Computed values

r2SCAN predicts that orthorhombic Ba3Mg2In [#65] has a volume-normalised absorption cross-section of a small spherical particle in water over 400–700 nm of 31 μm²/μm³ and a volume-normalised absorption cross-section of a small spherical particle in water over 700–1350 nm of 8.3 μm²/μm³. r2SCAN predicts that tetragonal NbV2Al [#123] has an average Bader volume per Nb atom of 18.4 Å3, an average Bader volume per V atom of 14.0 Å3 and an average Bader volume per Al atom of 15.7 Å3. r2SCAN gives CsK2Mg3H9 [R-3m] a K quadrupolar coupling magnitude of 0.825 MHz and a max. NQR freq. (K) of 0.412 MHz. r²SCAN+U gives monoclinic Cr(BF4)2 [#15] a Curie temperature TC of 2.2 K, a magnetic transition temperature (MFA) of 3.5 K, a θCW of 3.5 K, a spin wave (SW) bandwidth WSW of 1.1 meV, a stiffness constant D in the magnon dispersion E = Dq² of 1.2 meV Å² and an exchange stiffness of 0.02 pJ/m. r2SCAN gives NaTi5Se8 [C2/m] a formation energy from the elements of -1.36 eV atom⁻¹. r²SCAN+rVV10 gives the 121Sb Mössbauer spectrum of monoclinic Ba6Sb3IBr2 [#12] an average Mössbauer isomer shift (IS) referenced to InSb of 1.16 mm/s. r2SCAN predicts that tetragonal FeCo2Ni [#119] has a 3d-projected local density of states at the Fermi level per eV per iron atom of 0.36, a 3d-projected local density of states at the Fermi level per eV per cobalt atom of 0.68 and a 3d-projected local density of states at the Fermi level per eV per nickel atom of 0.61. r2SCAN gives monoclinic RbVO2(SeO4)·3H2O [#4] a first-order pressure coefficient of the electronic gap of -1.8 meV/GPa, a calculated band gap volume deformation potential of 0.05 eV, a calculated change in the smallest direct energy gap per unit volumetric strain of -0.09 eV and a bulk modulus of 28.2 GPa. r²SCAN+rVV10 gives orthorhombic C8H3ClN3OS4 [#33] a C–H nearest-neighbor distance of 1.09 angstrom, a C–N nearest-neighbor distance of 1.16 angstrom, a C–O nearest-neighbor distance of 1.25 angstrom, a closest C–C contact distance of 1.39 angstrom, a N–S nearest-neighbor distance of 1.60 angstrom and a C–S nearest-neighbor distance of 1.71 angstrom. r²SCAN+U gives orthorhombic Li2CuRuF8 [#65] a Cu 3d electron count per atom (filled states) of 9.1, a VBM-referenced center of mass of the occupied Cu 3d partial DOS of -3.62 eV, a Ru 4d electron count per atom (filled states) of 5.6, a VBM-referenced center of mass of the occupied Ru 4d partial DOS of -3.84 eV, a F 2p electron count per atom (filled states) of 5.6 and a VBM-referenced center of mass of the occupied F 2p partial DOS of -4.38 eV. r2SCAN gives Ra2Po3 [P-1] a r²SCAN bandgap excluding SOC of 0.81 eV. r2SCAN gives SrMn2As2 [I4/mmm] a mean atoms-in-molecules (AIM) charge on Sr of 1.49 e, a mean atoms-in-molecules (AIM) charge on Mn of 0.74 e and a mean atoms-in-molecules (AIM) charge on As of -1.49 e.